Simulation summary

1. yttrium(III) selenide (Y$_2$Se$_3$) (#12), (001) biaxial strain, ε = -1.5%: HSE06 longest center-to-vertex distance in the Y coordination polyhedron 2.889 Å, perpendicular strain ε$_⊥$ along the (001) normal 1.089 %
2. YWN$_3$ (#6), (001) biaxial strain, ε = -1.2%: r²SCAN longest center-to-vertex distance in the Y coordination polyhedron 2.379 Å, perpendicular strain ε$_⊥$ along the (001) normal 0.949 %
3. Y$_2$TeSeF$_2$ (#12), (010) biaxial strain, ε = +1%: r²SCAN longest center-to-vertex distance in the Y coordination polyhedron 3.023 Å, perpendicular strain ε$_⊥$ along the (010) normal -0.699 %
4. LaLuY2O6 (Pm), +0.5% uniaxial strain along [100]: r²SCAN longest center-to-vertex distance in the Y coordination polyhedron 2.556 Å, mean transverse strain ε$_{trans}$ -0.127 %
5. Y$_2$Ag$_2$Se$_3$S (#8), 4 GPa: r²SCAN longest center-to-vertex distance in the Y coordination polyhedron 2.852 Å, volumetric change -8.310 %
6. Y$_2$SSe$_2$ (#71): r²SCAN longest center-to-vertex distance in the Y coordination polyhedron 2.852 Å
7. Y$_6$In$_2$GaP$_3$ (#12), (010) biaxial strain, ε = -0.5%: r²SCAN longest center-to-vertex distance in the Y coordination polyhedron 3.192 Å, perpendicular strain ε$_⊥$ along the (010) normal 0.343 %
8. La$_2$Y$_2$O$_4$TeSe (#38), (001) biaxial strain, ε = -2%: r²SCAN longest center-to-vertex distance in the Y coordination polyhedron 2.228 Å, perpendicular strain ε$_⊥$ along the (001) normal 1.256 %
9. CaYC$_4$ (#65): r²SCAN longest center-to-vertex distance in the Y coordination polyhedron 2.718 Å
10. YBS3 (C2/m), +2.25% biaxial strain in the (001) plane: HSE06 longest center-to-vertex distance in the Y coordination polyhedron 3.027 Å, perpendicular strain ε$_⊥$ along the (001) normal -2.073 %
11. M'-type yttrium tantalate, (100) biaxial strain, ε = -1%: r²SCAN longest center-to-vertex distance in the Y coordination polyhedron 2.494 Å, perpendicular strain ε$_⊥$ along the (100) normal 0.665 %
12. Y$_2$Ir$_2$Cu (#71), uniaxial [010] strain of -4.5%: r²SCAN longest center-to-vertex distance in the Y coordination polyhedron 3.543 Å, mean transverse strain ε$_{trans}$ 1.825 %